Calculated properties

Within r2SCAN, RuCoNi2Si8 (R3m) (pressurized to 8 GPa) is found to have a density of electronic states g(E) within roughly 0.4 eV on either side of the Fermi level of 0.225 states/eV per atom. Within PBE+D3(BJ), BeBr2 (Ibam) is found to have a calculated minimum direct band gap of 5.480 eV.